Formula	Symmetry	Method	Mean U of the most electronegative anion's p shell by ACBN0 [eV]
1T-zirconium diselenide	No. 164	PBEsol with ACBN0's U's	4.6